Simulation summary

We ran DFT (r2SCAN) on silver tin diselenide [R-3m, #166] and found that its density of states at the Fermi level is 0.24 per eV per atom. We ran r2SCAN+U on MnNa3O8Rh3 [R-3m, #166] and found that its magnetic moment is 0.00 μB per atom. We ran DFT (r2SCAN) on Ta3Pt [Pm-3n] and found that its distance between nearest tantalum atoms is 2.58 Å and its dNN(Ta–Pt) is 2.89 Å. When Hf3In4 [P4/mbm, #127] is calculated with DFT (r2SCAN), the mean atomic volume is 23.2 Å3/atom. When Ba4Bi4Ga [P42/nmc, #137] is calculated with r2SCAN+rVV10, the DOS at EF with SOC is 0.39 per eV per atom. When BaBr3Rb [Pnma, #62] is calculated with r2SCAN+rVV10, the rubidium 4p occupation number per atom is 6.0, the occupied Rb 4p band center relative to the valence band maximum is -8.92 eV, the barium 5p occupation number per atom is 6.0, the occupied Ba 5p band center relative to the valence band maximum is -11.14 eV, the bromine 4p occupation number per atom is 5.8 and the occupied Br 4p band center relative to the valence band maximum is -0.96 eV. We ran r2SCAN+rVV10 shifted to the HSE06 gap on FrSbSr [P4/nmm, #129] and found that its n(0) is 2.51, its high-frequency dielectric constant is 6.31, its refractive index at 589 nm is 3.30, its static electronic birefringence is 0.055, its birefringence at a wavelength of 589 nm is 0.427 and its direct absorption edge (α = 1 μm⁻¹) is 2.09 eV. We ran r2SCAN+rVV10 on Ba2Ca3SrTe6 [C2/m, #12] and found that its Pugh ratio (K/G) is 1.65, its speed of sound (longitudinal) is 3.77 km/s, its shear sound velocity is 2.18 km/s, its average sound speed v_avg is 2.42 km/s, its Debye characteristic temperature is 218 K and its minimum lattice thermal conductivity κ_min is 0.41 W/mK.